Computed values

r²SCAN predicts that cuspidine-type La<sub>4</sub>Ga<sub>2</sub>O<sub>9</sub> has a mean Bader charge (La) of 2.17 e, a mean Bader charge (Ga) of 1.88 e and a mean Bader charge (O) of -1.38 e.

r²SCAN predicts that La3WO6(BO3) [P63] has a mean Bader charge (La) of 2.24 e, a mean Bader charge (W) of 3.09 e, a mean Bader charge (B) of 2.39 e and a mean Bader charge (O) of -1.36 e.

r²SCAN gives TaMoPt2 [I4/mmm] a mean Bader charge (Ta) of 1.41 e, a mean Bader charge (Mo) of 0.57 e and a mean Bader charge (Pt) of -0.99 e.

r²SCAN gives the Co-Rh-Pt compound CoRh<sub>6</sub>Pt<sub>2</sub> [C2/m, no. 12] a mean Bader charge (Co) of 0.50 e, a mean Bader charge (Rh) of 0.00 e and a mean Bader charge (Pt) of -0.25 e.

r²SCAN predicts that the barium hafnium vanadium sulfide Ba<sub>2</sub>HfVS<sub>6</sub> [Fm-3m, no. 225] has a mean Bader charge (Ba) of 1.55 e, a mean Bader charge (Hf) of 2.22 e, a mean Bader charge (V) of 1.66 e and a mean Bader charge (S) of -1.16 e.

r²SCAN predicts that the lanthanum tungsten nitride LaWN<sub>3</sub> [Pmc2<sub>1</sub>, no. 26] has a mean Bader charge (La) of 2.01 e, a mean Bader charge (W) of 2.59 e and a mean Bader charge (N) of -1.53 e.

r2SCAN+U gives SrAcCrO4 [I4mm] a mean Bader charge (Sr) of 1.58 e, a mean Bader charge (Cr) of 1.83 e, a mean Bader charge (Ac) of 2.22 e and a mean Bader charge (O) of -1.41 e.

r²SCAN gives the scandium silver carbide Sc<sub>3</sub>AgC [I4/mcm, no. 140] a mean Bader charge (Sc) of 1.56 e, a mean Bader charge (Ag) of -2.30 e and a mean Bader charge (C) of -2.38 e.

r²SCAN gives the Zr-Nb-Tc compound ZrNb<sub>2</sub>Tc<sub>3</sub> [P4/mmm, no. 123] a mean Bader charge (Zr) of 1.36 e, a mean Bader charge (Nb) of 1.00 e and a mean Bader charge (Tc) of -1.12 e.

r²SCAN predicts that CaPd4ZnSb2 [R-3m] has a mean Bader charge (Ca) of 1.44 e, a mean Bader charge (Pd) of -0.54 e, a mean Bader charge (Zn) of 0.57 e and a mean Bader charge (Sb) of 0.08 e.

r²SCAN gives the sodium barium ruthenium oxide NaBa<sub>3</sub>RuO<sub>6</sub> [R-3c, no. 167] a mean Bader charge (Na) of 0.86 e, a mean Bader charge (Ba) of 1.55 e, a mean Bader charge (Ru) of 2.02 e and a mean Bader charge (O) of -1.25 e.

r2SCAN+rVV10 gives Sc5GeTe5 [C2/m] a mean Bader charge (Sc) of 1.62 e, a mean Bader charge (Ge) of -1.92 e and a mean Bader charge (Te) of -1.24 e.